monoclinic gallium(II) telluride [C2/m], sheet, N = 2 layers by rev-vdW-DF2 → electron effective mass 0.25 electron masses